Computed values

Calculations on Cl interface diffusion at the Mo(110) ∥ TaN(0001) CSL interface (WC-type TaN, Ta termination) (matched at 15:14 surface cells, rotated by 0.4°, TaN strained by 1.4% and -0.7%) with DFT-PBEsol (remark: the same calculation in r2SCAN missed its lab check; an idealized interface) yield a segregation energy from the Mo lattice interior, most stable bulk site as reference (negative = stable segregation) of -0.40 eV.
With DFT-PBEsol, we obtain for sulfur migration along a Σ5 [001](310) symmetric tilt grain boundary of bcc-Mo (remark: the same calculation in r2SCAN missed its lab check) a segregation energy from the Mo lattice interior, most stable bulk site as reference (negative = stable segregation) of -2.04 eV.